Simulation summary

## cubic Sc2O3 (Ia-3), Ce on Sc's site, on the 8a site with 6 O neighbours at a mean 2.12 Å
DD-RSH-CAM results
remark: less sure for a partly filled d or f shell; the host's gap may be too wide; not checked against measurements
E(+1/0) - E_VBM: 4.24 eV
donor ionization energy (+1/0): 3.04 eV